| compound | symmetry | system | method | work function φ [eV] |
|---|---|---|---|---|
| Y6C2N | No. 12 | (1 0 -1)-oriented surface | r²SCAN | 3.5 |